First-principles data

At the DFT (PBEsol) level, the (001) surface plane of Pb3S2Se (space group No. 71) (d_slab = 12.7 Å) shows a mean NN distance of 2.787 angstrom, a slab thickness d between the centres of the outermost atoms of 10.66 angstrom and a minimum atomic pair distance r_min of 2.756 angstrom.
According to DFT (PBEsol), the (001) surface plane of molybdenum hemicarbide (space group No. 60) (d_slab = 7.8 Å) has a mean NN distance of 2.059 angstrom, a slab thickness d between the centres of the outermost atoms of 6.321 angstrom and a minimum atomic pair distance r_min of 2.031 angstrom.
At the DFT (PBE) level, a (0001) film of Co (about 14 Å thick, with Ni for the outermost Co) shows a mean NN distance of 2.462 angstrom, a vertical height h between the lowest and highest atoms of 12.01 angstrom and a dNN between a substituted site and the rest of the film of 2.459 angstrom.
At the DFT (r2SCAN) level, the (0001) surface plane of α-quartz beryllium difluoride (d_slab = 5.2 Å) shows a mean NN distance of 1.469 angstrom, a slab thickness d between the centres of the outermost atoms of 4.218 angstrom and a minimum atomic pair distance r_min of 1.402 angstrom.
At the DFT (PBEsol) level, the (010) surface plane of TiSi2-type titanium digermanide (d_slab = 8.5 Å) shows a mean NN distance of 2.580 angstrom, a slab thickness d between the centres of the outermost atoms of 7.475 angstrom and a minimum atomic pair distance r_min of 2.547 angstrom.
At the DFT (r2SCAN) level, the (110) surface plane of rock salt lanthanum monoselenide (d_slab = 6.4 Å) shows a mean NN distance of 2.977 angstrom, a slab thickness d between the centres of the outermost atoms of 4.399 angstrom and a minimum atomic pair distance r_min of 2.896 angstrom.
According to DFT (PBE), the (110) surface plane of TiCrN2 (space group No. 123) (d_slab = 8.4 Å) has a mean NN distance of 2.041 angstrom, a slab thickness d between the centres of the outermost atoms of 6.379 angstrom and a minimum atomic pair distance r_min of 1.953 angstrom.
At the DFT (PBEsol) level, the (100) surface plane of rutile stannic oxide (d_slab = 7.2 Å) shows a mean NN distance of 2.031 angstrom, a slab thickness d between the centres of the outermost atoms of 6.894 angstrom and a minimum atomic pair distance r_min of 2.012 angstrom.
According to DFT (PBEsol), the (100) surface plane of ZrTa2Ga9 (space group No. 12) (d_slab = 6.9 Å) has a mean NN distance of 2.609 angstrom, a slab thickness d between the centres of the outermost atoms of 5.171 angstrom and a minimum atomic pair distance r_min of 2.538 angstrom.
At the DFT (PBEsol) level, the (11-20) surface of Al3As2Sb (space group P3m1) (6.2 Å film) shows a mean NN distance of 2.486 angstrom, a slab thickness d between the centres of the outermost atoms of 4.970 angstrom and a minimum atomic pair distance r_min of 2.431 angstrom.
According to DFT (PBE), the (001) surface plane of Pd2Ni3 (space group No. 12) (d_slab = 10.9 Å) has a mean NN distance of 2.491 angstrom, a slab thickness d between the centres of the outermost atoms of 9.328 angstrom and a minimum atomic pair distance r_min of 2.439 angstrom.
According to DFT (PBE), the (010) surface plane of ordered GeS0.2Te0.8 (space group No. 8) (d_slab = 4.2 Å) has a mean NN distance of 2.691 angstrom, a slab thickness d between the centres of the outermost atoms of 2.337 angstrom and a minimum atomic pair distance r_min of 2.423 angstrom.
According to DFT (PBEsol), the (010) surface of CoNiSi2 (space group Pmc21) (5.8 Å film) has a mean NN distance of 2.210 angstrom, a slab thickness d between the centres of the outermost atoms of 4.777 angstrom and a minimum atomic pair distance r_min of 2.179 angstrom.
At the DFT (PBEsol) level, a slab cut parallel to the (100) plane of ordered Hf0.5Ti0.5O2 (approximately 12 Å thick, indexed in the ordered unit cell, with Se on the outermost O sites) shows a mean NN distance of 1.954 angstrom, a vertical height h between the lowest and highest atoms of 12.01 angstrom and a dNN between a substituted site and the rest of the film of 2.489 angstrom.
At the DFT (PBEsol) level, the (110) surface plane of calcium dichloride (space group No. 225) (d_slab = 7.0 Å) shows a mean NN distance of 2.790 angstrom, a slab thickness d between the centres of the outermost atoms of 4.793 angstrom and a minimum atomic pair distance r_min of 2.713 angstrom.
At the DFT (r2SCAN) level, the (010) surface plane of TaNbAsP (space group No. 44) (d_slab = 5.1 Å) shows a mean NN distance of 2.491 angstrom, a slab thickness d between the centres of the outermost atoms of 3.524 angstrom and a minimum atomic pair distance r_min of 2.438 angstrom.